* amorphous SiO2 surface with an OH density of 4.1 nm⁻², dicobalt hexacarbonyl tert-butylacetylene adsorbed, slab cell with a surface area of 1.45 nm²: transition-state theory on ωB97M-V//r2SCAN+rVV10 (remark: not checked against measurements; its electronic state is in doubt; one patch of a glass that a learned potential made; the slab has a lower form) Arrhenius E_des for intact molecular desorption at 250 °C 1.04 eV, 150 °C rate constant for desorption as the intact molecule, as log10(k/s⁻¹) 7.1, 250 °C rate constant for desorption as the intact molecule, as log10(k/s⁻¹) 9.5, 350 °C rate constant for desorption as the intact molecule, as log10(k/s⁻¹) 11.1, 450 °C rate constant for desorption as the intact molecule, as log10(k/s⁻¹) 12.2